Simulation summary

Formula  Space group  Case  Functional  Result
B20 PdAl  -  -  EAM (force field)  mean atomic volume 16 Å³/atom
Co3NiAl2  Cm  (100) biaxial strain, ε = +0.8%  r2SCAN  lattice parameter a 10.43 Å; b lattice parameter 2.690 Å; lattice parameter c 5.165 Å; density 6.796 g/cm^3; mean nearest-neighbour (NN) spacing 2.469 Å; minimum first-shell distance around Ni 2.458 Å